[HISS] oxygen vacancy (V_O) in amorphous indium gallium zinc oxide with In:Ga:Zn = 3:1:1, simulation cell of 168 atoms, sample ID 4 (remark: a learned potential made the glass; not checked against measurements; the highest saddle's energy is only estimated): long-range migration barrier from the deepest site (charge +2) = 1.21 eV